DFT results

Q: What does rev-vdW-DF2 give for acac adlayer/CoAl(110) (Al/Co termination) (0.91 nm² cell, acac: acetylacetonate) (remark: the program warned about an electronic state)?
A: The work function at an adsorbate density of 2.2 nm⁻² is 3.78 eV and the average QTAIM (Bader) charge per adsorbate at 2.2 nm⁻² is -1.91 e.

Task: estimate the r2SCAN + Boltzmann transport with a constant mean free path result for BaTaSe<sub>3</sub> [P6<sub>3</sub>/mmc, #194] (r²SCAN geometry) (remark: this method missed its lab check; without dispersion, so weakly bound layers or chains may lie too far apart; so anisotropic that a polycrystal's value can lie far from the mean).
Answer: ordinary Hall coefficient R<sub>0</sub> at 295 K in a weak field parallel to a (negative for electron-like carriers) -8.82 ×10⁻¹⁰ m³/C, low-field ordinary R<sub>H</sub> (295 K, H ∥ c) -61.0 ×10⁻¹⁰ m³/C and orientationally averaged weak-field ordinary Hall coefficient at 295 K -26.2 ×10⁻¹⁰ m³/C

Q: What does ωB97M-V//PBE0-D3(BJ) give for the gas-phase reaction TiBr2 → TiBr + Br?
A: The enthalpy of bond dissociation at 298 K is 411.4 kJ/mol, the reaction free energy at 298 K and 1 bar is 376 kJ/mol, the reaction free energy at 500 K and 1 bar is 350 kJ/mol and the reaction free energy at 700 K and 1 bar is 324 kJ/mol.

Task: estimate the HSE06 + transition-state theory with a kT/h prefactor result for a regular Si-Si bond site near the interface in model 3 of the SiO<sub>2</sub>/Si(001) stack (1.6 Å into the Si from interface 1, total charge +1, reaction: Si-H-Si → Si-Si + H on a nearby anion) (remark: one path at one site in one model; not checked against measurements).
Answer: lg(k<sub>f</sub>/s⁻¹), ZPE-corrected, at 125 °C -4.5 and lg(k<sub>f</sub>/s⁻¹), ZPE-corrected, at 400 °C 2.8

Task: estimate the LAK on r2SCAN geometries result for an In atom (with a share of the trapped electrons; neighbours O at 2.09, 2.11, 2.22 and 2.33 Å; nearest metal In at 2.86 Å; 2.14 Å from the defect) at an O vacancy (charge 0; the missing O was bonded to 3 In; nearest metals In at 1.9 Å, In at 2.1 Å, In at 2.4 Å, Ga at 3.3 Å and Ga at 3.6 Å) in InGaZnO<sub>4</sub> in a low-density amorphous state at 4.75 g/cm³ (remark: such values missed their lab check, which had only other elements; a learned potential made the glass; the sign means little, as η is near 1).
Answer: QCC C_Q for In-115 -298 MHz and quadrupolar asymmetry parameter η<sub>Q</sub> 0.93

Task: estimate the harmonic transition-state theory on RPBE//rev-vdW-DF2 result for Ta(NH<sub>2</sub>)(HI)I<sub>2</sub>* → Ta(NH<sub>2</sub>)I<sub>2</sub>* + HI* on the N-terminated ε-TaN(10-11) surface (remark: the saddle is mainly another motion than the bond's breaking; further bonds break past the saddle).
Answer: log10 of the forward rate constant in s⁻¹ at 200 °C 11.7, log10 of the forward rate constant in s⁻¹ at 300 °C 11.9, log10 of the forward rate constant in s⁻¹ at 400 °C 12.0 and common logarithm of the rate constant of the back reaction in s⁻¹ per site, at 300 °C and unit coverages 5.7

Q: What does transition-state theory on HSE06-D3(BJ)//r2SCAN+rVV10 give for the reaction C3H7O* + H* → iPrOH at a full inhibitor layer of isopropanol (bound by iPrOH + OH* → C3H7O* + H2O; 5.0 per nm²) on amorphous HfO2 with 6.7 OH per nm² (1.19 nm² cell) (remark: r2SCAN+rVV10 missed its lab check on layers' densities and losses; one patch of a glass that a learned potential made)?
A: The k<sub>B</sub> T² d ln k<sub>fwd</sub>/dT at 250 °C is 0.50 eV, the common logarithm of the forward-reaction rate coefficient in s⁻¹ at 250 °C is 8.5, the log10 of the reverse rate constant in s⁻¹ at 250 °C is 9.9, the E<sub>A</sub> (Arrhenius) for volatile product desorption at 250 °C is 0.85 eV and the log10 of the desorption rate constant of the gaseous product in s⁻¹ at 250 °C is 9.4.

Task: estimate the r2SCAN result for an O atom (bonded to 3 In and 1 Ga; 2.60 Å from the defect) at an O vacancy (charge 0; the missing O was bonded to 2 In and 1 Zn; nearest metals In at 2.0 Å, Zn at 2.1 Å, In at 2.6 Å, In at 2.7 Å and Ga at 3.4 Å) in amorphous In-Ga-Zn oxide (In:Ga:Zn = 3:1:1) (remark: such values missed their lab check; a learned potential made the glass; it may ionize in a larger cell).
Answer: NQCC C_Q for ¹⁷O 2.84 MHz and quadrupolar asymmetry parameter η<sub>Q</sub> 0.56

Q: What does PBEsol on r2SCAN+rVV10 geometries give for a shorted capacitor of tetragonal (P42/nmc) ZrO2 (100) between Ti-ended TiN(111) electrodes (8 cation planes thick, clamped to the polar phase's lattice, pseudocubic indices, fourfold axis in the plane along the polar phase's long axis, rock-salt TiN strained to fit the film, abrupt single-domain model) (remark: not checked against measurements; a band edge is near the Fermi level in r2SCAN+rVV10, so carriers may spill into the film)?
A: The part of the energy relative to the polar capacitor that comes from the two interfaces and the field is -0.30 J/m².

Task: estimate the optB88-vdW//rev-vdW-DF2 result for the reaction SiH3SiHSiH3* → SiH3SiH* + SiH3* on Co/Si-terminated CoSi(100) (remark: not checked against measurements).
Answer: surface reaction energy ΔE, each adsorbate in its own cell 0.41 eV

Q: What does r2SCAN give for Sb substituting for In at the (111) coherent twin boundary in InAs [F-43m, #216] (ortho-twin, in the 0 charge state) (remark: not checked against measurements)?
A: The segregation energy at the site closest to the fault plane (negative = bound) is -0.029 eV, the E<sub>seg</sub> at the most stable site near the fault, negative for binding is -0.063 eV and the Δγ per 1% of sites (dilute random solution estimate) is -0.8 mJ/m².

Q: What does rev-vdW-DF2 give for an ordered monolayer of the alkyne C10H18 (R-C≡CH → RCC* + ½ H2, R = octyl) on bare Au(111) (3.92 molecules per nm², 2 per cell) (remark: without the herringbone reconstruction)?
A: The number of gauche defects in the chains is 0 per cell, the average number of bonds between adsorbate and surface, N<sub>b</sub> is 3 per molecule and the mean bond length between adsorbate C and surface Au is 2.28 angstrom.

Task: estimate the harmonic transition-state theory on r2SCAN+rVV10//rev-vdW-DF2 result for the reaction Ir(acac)3* → Ir(CH3C(O)CHC(CH2)O)(acac)2* + H* on Si-terminated IrSi(011) (axes b < a < c) (acac: acetylacetonate) (remark: the same calculation in rev-vdW-DF2 missed its lab check on barriers; the barrier may be too low, as DFT didn't follow the whole path).
Answer: log10 of the forward rate constant in s⁻¹ at 200 °C 2.1, log10 of the forward rate constant in s⁻¹ at 300 °C 3.8, log10 of the forward rate constant in s⁻¹ at 400 °C 5.0, common logarithm of the rate constant of the back reaction in s⁻¹ per site, at 300 °C and unit coverages -11.8 and log10 γ at 300 °C, γ = reaction probability per gas-surface collision 0.0

Task: estimate the transition-state theory on r2SCAN+rVV10 (no better than guessing on published processes) result for the initial uptake of tetrakis(dimethylamido)hafnium after the inhibitor acetic acid (100 Pa; a layer with a one-molecule gap in each cell wherever it stays) on bare W(110) against amorphous Si<sub>3</sub>N<sub>4</sub> having 4.3 NH<sub>2</sub> and 4.3 NH sites per nm² (precursor pressure of 10 Pa) (remark: this method missed its lab check on sticking probabilities; first steps on ideal surfaces, not a film's selectivity; one patch of a glass that a learned potential made; the slab has a lower form; this approach missed its lab check on selectivity; uptake on Si3N4 may be too low; uptake on W(110) is rough).
Answer: log10 of the ratio of the uptake rate on W(110) to that on Si<sub>3</sub>N<sub>4</sub> at 150 °C -19.5, log10 of the ratio of the uptake rate on W(110) to that on Si<sub>3</sub>N<sub>4</sub> at 250 °C -16.2 and log10 of the ratio of the uptake rate on W(110) to that on Si<sub>3</sub>N<sub>4</sub> at 350 °C -13.9

Q: What does ωB97M-V//ωB97X-D3(BJ) give for gaseous Ir(SiH3)(CO) (name: carbonyl(silyl)iridium)?
A: The iridium 5d content of the orbital containing the added electron in the relaxed negative ion is 54 %, the iridium 6s content of the orbital containing the added electron in the relaxed negative ion is 41 % and the r<sub>rms</sub> of the extra electron's orbital in the relaxed anion is 1.5 angstrom.

Q: What does HSE06 give for a •N≡Si2Ga center near the Si<sub>3</sub>N<sub>4</sub> interface with polar Al<sub>0.25</sub>Ga<sub>0.75</sub>N surfaces (1.1 Å into the amorphous Si3N4 from interface 1, the metal face, (0001), of Al0.25Ga0.75N against Si3N4) (remark: one site in one model; shallow levels aren't counted)?
A: The stable charge state at the VBM of Al<sub>0.25</sub>Ga<sub>0.75</sub>N is 1 e and the charge state with the lowest formation energy for E<sub>F</sub> at the CBM of Al<sub>0.25</sub>Ga<sub>0.75</sub>N is -1 e.